DFT results

Task: estimate the SevenNet-0 (machine-learned potential) result for cubic Fe7Pt (Im-3m, #229) (in the Fe7Ni lattice) (remark: without LO-TO splitting).
Answer: top zone-centre optical mode 278 1/cm

Q: What does GGA-PBEsol give for cubic PdSb2 (Fm-3m, #225) (remark: without LO-TO splitting)?
A: The top zone-centre optical mode is 124 1/cm.